DFT results

| compound | symmetry | system | functional | result |
|---|---|---|---|---|
| La2VIr4Si3 | No. 115 | neutral Ir monovacancy (site 2 of 3), calculated in a cell of 30 atoms | DFT-PBEsol | electronic density of states near the Fermi level (within about 0.4 eV) 0.723 states/eV per atom; total magnetic moment per cell 0.000 μB; maximum site-projected spin moment 0.000 μB |
| MgLaPd4In2 | R-3m | - | DFT-HSE06 | calculated bandgap energy 0.00 eV |
| Ca5Zn4Ga | No. 123 | (101) face, 10.6 Å slab | SG4 | electronic density of states near the Fermi level (within about 0.2 eV) 0.575 states/eV per atom |
| CaAl2Si2-type BaMg2As2 | No. 164 | (11-20) face, 11.2 Å slab | HSE12s+SOC | electron affinity (EA) 2.69 eV |
| In4HgTe3 | No. 13 | (010) face, 8.7 Å slab | PET-OMAD-S (machine-learned potential) | E_surf 0.32 J m-2 |
| Rh3Ni2CuAl6 | No. 12 | Pd at the Rh position (site 1 of 2), 1-in-9 replacement | PET-OMAD-S (machine-learned potential) | substitutional energy 0.47 eV |
| Ga7AlP7As | No. 8 | Sb at the P position (site 1 of 7), 1-in-14 replacement | DFT-PBEsol | substitutional energy 1.11 eV |
| ordered In0.25Al0.75P | No. 6 | neutral In-on-P antisite defect (site 1 of 4), 32-atom simulation cell, with respect to the elemental phases | DFT-PBEsol | defect formation energy 3.78 eV |